DFT results

compound, case, functional, "distance from the Pd atom to its nearest neighbour, N (charge +2) [Å]", displacement of the Pd atom from the lattice site (charge +2) [Å], "distance from the Pd atom to its nearest neighbour, N (charge +1) [Å]", displacement of the Pd atom from the lattice site (charge +1) [Å], "distance from the Pd atom to its nearest neighbour, N (charge 0) [Å]", displacement of the Pd atom from the lattice site (charge 0) [Å]
β-Si3N4, Pd incorporated on the Si sublattice (PdSi), DD-RSH-CAM, 1.85, 0.16, 1.85, 0.23, 1.87, 0.25